According to PET-OMat-S (machine-learned potential), In5Sb3Te3 (Pmm2) has a Hill shear modulus of 10.83 GPa, a Young's modulus (Voigt–Reuss–Hill average) of 27.87 GPa, a ν (Hill average) of 0.286, a polycrystalline longitudinal sound velocity of 2.628 km s⁻¹, a transverse acoustic velocity v_T in polycrystalline form of 1.438 km s⁻¹ and a Debye temperature from elastic constants of 141.9 K.